β-Si3N4(0001) (NH2: 6.0/nm², NH: 6.0/nm²), reaction Si-N-H* + AlMe3 → Si-N-AlMe2* + CH4 (next cycle's ligand exchange; following N-H* + SiCl4 → N-SiCl3* + HCl and then N-SiCl3* + NH3 → N-SiCl2(NH2)* + HCl and then N-SiCl2(NH2)* + NH3 → N-SiCl(NH2)2* + HCl and then N-SiCl(NH2)2* + NH3 → N-Si(NH2)3* + HCl; the grafted Si is bonded to one NH of the surface), lateral cell size 1.50 nm²
functional: r2SCAN+rVV10
equilibrium length of the product's newly created Al-N bond: 1.83 Å